DFT results

Crystal  Symmetry  Functional  Remark  ω_max(Γ) [cm-1]
Pt5Ge  C2/m  DFT (PBEsol)  without LO-TO splitting  237
IrRhIn2  Fm-3m  DFT (PBEsol)  without LO-TO splitting  173
Sc6SeS5  C2/m  DFT (PBEsol)  without LO-TO splitting  372
Mg3Zn2  Immm  DFT (LDA)  without LO-TO splitting  296
TiNi2Si3  I4/mmm  DFT (PBEsol)  without LO-TO splitting  488
CdGa2GeO6  C2/c  MACE-MPA-0+D3(BJ) (machine-learned potential)  without LO-TO splitting  763
SrMnZrN3  P21/m  DFT (r2SCAN)  doubtful; without LO-TO splitting  672
TaMoFe4  P-3m1  DFT (PBEsol)  doubtful; without LO-TO splitting  357
CaCuAs  I41md  MACE-MPA-0 (machine-learned potential)  without LO-TO splitting  218
IrPtGe2  P21/m  PET-MAD-S 1.6 (machine-learned potential)  without LO-TO splitting  252
Fe2CoNi3  Cmmm  MEAM (force field)  without LO-TO splitting  286
CaSn2O3  Pnma  rVV10  without LO-TO splitting  599